Simulation summary

cubic Mg₆SiO₈ in Fm-3m was studied in TASK, where its electron effective mass equals 0.43 electron masses. orthorhombic Sr₂Au₂ZnSi₅ in Amm2 (+1% [100] uniaxial strain, lateral dimensions fixed) was studied in GGA-PBEsol, where its calculated band gap equals 0.00 eV.